{"formula": "ZnTe", "case": "(10-10) film, about 7 Å thick, with Se for the outermost Te", "xc": "PBE", "valence band maximum below the vacuum level [eV]": 5.72}
{"formula": "(10-10) trigonal Li₂ZrF₆ surface", "case": "17.2 Å thin film", "xc": "PBEsol", "valence band maximum below the vacuum level [eV]": 8.81}
{"formula": "HfSnTeSSe₂", "case": "two-dimensional (2D) nanosheet", "xc": "LAK", "remark": "doubtful", "valence band maximum below the vacuum level [eV]": 5.54}
{"formula": "(010) monoclinic ZrO₂ surface", "sg": "P2₁/c, #14", "case": "5.2 Å thin film", "xc": "LDA", "valence band maximum below the vacuum level [eV]": 4.22}
{"formula": "CuGaPCl", "sg": "R3m", "case": "(11-20) surface, 5.8 Å film", "xc": "RPBE", "valence band maximum below the vacuum level [eV]": 5.42}
{"formula": "(11-20) InGaNAs surface", "sg": "P3m1, #156", "case": "5.4 Å thin film", "xc": "PBEsol", "valence band maximum below the vacuum level [eV]": 4.78}
{"formula": "GeSb₂Te₄", "sg": "R3m, #160", "case": "two-dimensional (2D) nanosheet, 1 ML", "xc": "rev-vdW-DF2", "remark": "doubtful", "valence band maximum below the vacuum level [eV]": 4.76}
{"formula": "zinc-blende InP", "sg": "F-43m", "case": "(110) surface, 16.6 Å film", "xc": "PBEsol", "valence band maximum below the vacuum level [eV]": 5.18, "experiment": "ionisation energy = 5.68 eV (single crystal, (110) face, photoelectric threshold)"}